Ti(OiPr)4 adsorbed on bare wurtzite ZnO(10-10), coverage 0.54 per nm², intact by r2SCAN+rVV10 -> deformation energy of the surface 0.90 eV, deformation energy of the adsorbate 2.37 eV, interaction energy of the deformed adsorbate and surface -6.97 eV, nonlocal dispersion term of the adsorption energy -1.08 eV
CHF3 on the bare Y2O3(111) surface, bixbyite structure, undissociated, 0.52 molecules/nm² by r2SCAN+rVV10 -> deformation energy of the surface 0.04 eV, deformation energy of the adsorbate 0.06 eV, interaction energy of the deformed adsorbate and surface -0.87 eV, nonlocal dispersion term of the adsorption energy -0.20 eV, zero-point energy change on adsorption 0.02 eV, highest harmonic wavenumber of the adsorbate 3067 cm-1